Simulation summary

| crystal | space group | system | functional | remark | result |
|---|---|---|---|---|---|
| MgLaSn | P6₃/mmc, #194 | aluminum-on-tin substitution, substitution level 1/12 | DFT (r2SCAN) | - | lattice constant a 4.842 Å; lattice constant c 16.83 Å; mean distance from the doped site to its 3 nearest neighbours 2.782 Å; change in volume per atom -0.649 % |
| SrRuCoAs₂ | I4̄m2, #119 | barium-on-strontium substitution, substitution level 1/5 | DFT (PBEsol) | - | substitution energy -0.02 eV |
| AlGeP | P3m1, #156 | tin-on-germanium substitution (next to 1 Al and 3 Ge), substitution level 1/8 | DFT (PBEsol) | - | calculated widest gap near the Fermi level 0.334 eV; calculated gap between filled and empty levels 0.334 eV |
| Ta₆Nb₅ | C2/m, #12 | (100) surface, 17.6 Å thin film | hybrid DFT (HSE06) | - | density of states within about 0.2 eV of the Fermi level 0.990 states/eV per atom |
| Ta₃Mo₃Si₈ | Amm2, #38 | - | DFT (PBEsol) | - | calculated band gap 0.00 eV |
| tungsten dinitride | P6₄22, #181 | (101̄1) surface, 11.9 Å thin film | PET-MAD-S 1.6+D3(BJ) (machine-learned potential) | - | surface energy 1.60 J/m2 |
| ZnInSn | F4̄3m, #216 | - | HISS | - | calculated band gap 0.00 eV |
| TiMn₂Ge | Fm3̄m, #225 | tantalum-on-titanium substitution, substitution level 1/8 | DFT (PBEsol) | - | substitution energy 0.51 eV |
| Nb₄C₂SiGe | P6̄m2, #187 | (112̄0) surface, 6.4 Å thin film | DFT (r2SCAN) | - | surface energy 2.43 J/m2 |
| LaIn₃Bi₂ | C2/c, #15 | (001) surface, 9.2 Å thin film | DFT (r2SCAN) | - | density of states within about 0.2 eV of the Fermi level 0.342 states/eV per atom |
| rock-salt SrO | Fm-3m | Ta substituting for Sr, 1 in 16 | DFT (PBEsol) | - | substitution energy 4.25 eV |
| BaCu₃S₃ | R3̄, #148 | neutral barium self-interstitial, 28-atom cell, μi = μi(pure element) | DFT (r2SCAN) | - | formation energy -3.41 eV |
| V₂Se₃ | P1̄, #2 | (001) surface, 7.8 Å thin film | hybrid DFT (HSE06) | not the ground state; doubtful: this k-mesh is coarse for a metal | ionization potential 5.66 eV |
| In₅Ga₂P₄As₃ | Cm, #8 | - | DFT (PBEsol) | - | calculated widest gap near the Fermi level 0.237 eV; calculated gap between filled and empty levels 0.237 eV |
| MgSnFeF6 | C2 | (100) surface, 10.5 Å film | hybrid DFT (HSE06) | - | calculated band gap 3.80 eV |
| Mo₃Co | Pm3̄n, #223 | nickel-on-cobalt substitution, substitution level 1/8 | DFT (PBEsol) | - | substitution energy -0.10 eV |